Computed values

Calculations on a-Si0.57B0.28Ba0.15O0.927N0.522 with r2SCAN meta-GGA (remark: a learned potential made the glass) yield a static relative permittivity of 7.04.
With r2SCAN meta-GGA, we obtain for a-(Al2O3)0.493(MgO)0.328(ZrO2)0.179 (remark: a learned potential made the glass) a static relative permittivity of 11.1.
Calculations on a-(SnO2)0.671(Ga2O3)0.22(GeO2)0.11 with r²SCAN+rVV10 (remark: a learned potential made the glass) yield a gravimetric density of 6.069 g/cm^3, a Young's modulus of 123 GPa, a mean cation coordination number of 5.44, a mean bond distance of 2.000 angstrom and an E_form of -1.82 eV per atom.
With r²SCAN with HSE06's shift, we obtain for a-(In2O3)0.587(SnO2)0.333(GeO2)0.079 (remark: a learned potential made the glass) a refractive index at 633 nm of 2.119.
With r2SCAN meta-GGA, we obtain for a-Si0.93Zr0.07O1.479N0.347 (remark: a learned potential made the glass) a static relative permittivity of 5.08.
With r²SCAN+rVV10, we obtain for a-(ZnO)0.494(Ga2O3)0.176(SnO2)0.329 (remark: a learned potential made the glass) a gravimetric density of 5.796 g/cm^3, a Young's modulus of 110 GPa, a mean cation coordination number of 4.84, a mean bond distance of 1.989 angstrom and an E_form of -1.76 eV per atom.
Calculations on amorphous Ge9Se61Te30 with r²SCAN+rVV10 (remark: a learned potential made the glass) yield a gravimetric density of 4.775 g/cm^3, a Young's modulus of 16.6 GPa, an average coordination number Z of 2.26, a mean bond distance of 2.507 angstrom and an E_form of 0.0199 eV per atom.
Calculations on a-As18Sb31Se10S41 with r²SCAN+rVV10 (remark: a learned potential made the glass) yield a gravimetric density of 4.287 g/cm^3, a Young's modulus of 18.9 GPa, an average coordination number Z of 2.55, a mean bond distance of 2.507 angstrom and an E_form of -0.129 eV per atom.
With r2SCAN meta-GGA, we obtain for a-Si0.7La0.16Mg0.14O0.532N0.832 (remark: a learned potential made the glass) a static relative permittivity of 12.1.
Calculations on a-Si88C5H7 (at.%, density 2.274 g/cm³) with r²SCAN+rVV10 (remark: a learned potential made the glass) yield a Young's modulus of 112 GPa, an average coordination number Z of 3.95, a mean bond distance of 2.320 angstrom, an E_form of 0.271 eV per atom and a P of -0.15 GPa.
Calculations on a-Ga18As29S53 with r²SCAN with HSE06's shift (remark: a learned potential made the glass) yield a refractive index at 1550 nm of 2.609.
Calculations on a-Ge50S50 (at.%) with r²SCAN+rVV10 (remark: a learned potential made the glass) yield a gravimetric density of 3.679 g/cm^3, a Young's modulus of 35.2 GPa, a mean bond distance of 2.372 angstrom and an E_form of -0.165 eV per atom.